1. MgZn5S4Se2 [P3m1]: PBEsol+D3(BJ) directional harmonic mean hole mass ⟨1/mh*⟩⁻¹ 0.434 m₀
2. Cs3 I1 O1 [Pm-3m]: LDA (remark: without LO-TO splitting) highest optical phonon frequency at Γ 82 cm^-1
3. P2 Y1 Zr1 [R-3m]: r2SCAN+SOC formation energy per atom -1.7 eV/atom
4. Ti3MoCuNi [I4/mmm], +2% biaxial strain in the (110) plane, other dimensions held: PBEsol density of states N(E) averaged over approximately EF ± 0.4 eV 1.123 states/eV per atom, energy difference ΔE with respect to the unstrained lattice 11.63 meV/atom, mean biaxial stress (tension positive) 6.228 GPa
5. Li1 Sn1 [P2/m]: LDA density of states N(E) averaged over approximately EF ± 0.4 eV 0.292 states/eV per atom
6. Al5 Mo1 [P-62m]: MACE-MPA-0 (machine-learned potential) K0 128 GPa
7. CdI2-type HfS2, biaxially strained by +0.5% in the (0001) plane: rev-vdW-DF2 mean atomic volume 22 Å³/atom
8. Al3InN2PAs [Pmm2]: r2SCAN+rVV10 calculated electronic band gap 0.0 eV
9. Co3 In1 Mg2 [Cmmm]: PBEsol ρ_calc 6.875 g/cm³, average distance from each atom to its closest neighbor 2.597 Å, lattice parameter along the a axis 4.233 Å, unit-cell edge length b 12.71 Å, c 3.054 Å, Co-site bond length averaged over the 8 nearest neighbours 2.611 Å
10. Al2 Ga1 In1 Zn1 [I4mm]: PBEsol bulk resistivity at room temperature 14 uOhm cm
11. ZnScGaSe3Te [P1]: r2SCAN εs 10
12. Ga2CO [I-42d]: PBEsol elastic-constant Debye temperature TD 525.5 K
13. Ir1 Ni1 Sn4 [P4/mmm]: r2SCAN+rVV10 density of states N(E) averaged over approximately EF ± 0.2 eV 0.282 states/eV per atom
14. Ag2 Cs1 Rb1 Se2 [P4mm]: r2SCAN ρ_calc 5.502 g/cm³, average distance from each atom to its closest neighbor 3.040 Å, lattice parameter along the a axis 4.680 Å, c 8.158 Å, Ag-site bond length averaged over the 4 nearest neighbours 2.810 Å
15. Cu3 Ta1 [Pm-3m], with the lattice vectors of TaCo3: rev-vdW-DF2 (remark: without LO-TO splitting) highest optical phonon frequency at Γ 253 cm^-1
16. S2 Sn1 [R-3m]: AFQMC cohesive energy Ec 3.650 eV/atom [experimental value: S2 Sn1 (P-3m1): cohesive energy 3.49 eV per atom (heats of formation)]
17. Hf4W [I4/m]: r2SCAN min. optical phonon freq. at Γ (imag. as negative) 52.31 cm^-1
18. Ba1 Ca1 O4 Sr2 [Cmmm], biaxially strained by -2.4% in the (001) plane: MVS calculated electronic band gap 3.3 eV
19. Ga1 Ni1 Pd1 Ti1 [F-43m]: M06-SX calculated electronic band gap 0.0 eV
20. Mg2 O6 Sr1 Te1 [R-3]: PBEsol min. optical phonon freq. at Γ (imag. as negative) 104.5 cm^-1, average electronic part of the relative permittivity 3.484, static refractive index n(0) averaged over directions 1.867
21. Y3InO [Pm-3m]: MACE-MPA-0 (machine-learned potential) (remark: without LO-TO splitting) highest optical phonon frequency at Γ 316 cm^-1
22. Ag2 P1 S3 [Imm2], with the lattice vectors of Ag2AsS3: HSEsol (remark: doubtful: it relaxed to a cell whose proportions differ from the given one's by over 8%) density of states N(E) averaged over approximately EF ± 0.2 eV 0.077 states/eV per atom
23. La1 P1 S1 Y1 [R3m]: PBEsol formation energy per atom -2.0 eV/atom
24. Ir1 Mg1 Nb1 Ru1 [F-43m]: LDA min. optical phonon freq. at Γ (imag. as negative) 187.7 cm^-1
25. Au1 La1 Sb2 Zn1 [P3m1]: PET-MAD-S 1.6 (machine-learned potential) mean atomic volume 28 Å³/atom
26. NiAs-type AlAs [P6_3/mmc], biaxially strained by -1.2% in the (0001) plane: LDA density of states N(E) averaged over approximately EF ± 0.2 eV 0.221 states/eV per atom, Fermi-surface average of vF 6.234 10⁵ m/s, energy difference ΔE with respect to the unstrained lattice 2.158 meV/atom, mean biaxial stress (tension positive) -1.883 GPa
27. Al8 As5 P1 Sb2 [R3m]: r2SCAN min. optical phonon freq. at Γ (imag. as negative) 34.96 cm^-1, κl,avg (300 K) 35.61 W/mK, κL perpendicular to c at room temperature 43.59 W/mK, lattice contribution to the c-axis thermal conductivity at room temperature 19.64 W/mK, directionally averaged lattice thermal conductivity at room temperature without isotope scattering 35.96 W/mK
28. Bi4 Cs1 Mg4 Rb3 [I4mm]: MACE-MPA-0 (machine-learned potential) mean atomic volume 38 Å³/atom
29. Cu1 Pd1 Pt1 Sn1 [I-4m2]: PBEsol density of states N(E) averaged over approximately EF ± 0.2 eV 0.322 states/eV per atom, Fermi-surface average of vF 8.153 10⁵ m/s, GH 49.81 GPa, Hill Young's modulus EH 137.1 GPa, elastic modulus C11 228.8 GPa, elastic modulus C12 151.7 GPa
30. Cd1 Mg2 S2 Se1 [R3m], under 8 GPa pressure: HISS min. optical phonon freq. at Γ (imag. as negative) 33.11 cm^-1
31. skippenite (Bi2Se2Te) [R-3m], (0001) biaxial strain, ε∥ = +1.5%, ε⊥ = 0: LDA min. optical phonon freq. at Γ (imag. as negative) 43.66 cm^-1
32. As4 Cd1 Sr4 Zn1 [Cm]: r2SCAN formation energy per atom -1.1 eV/atom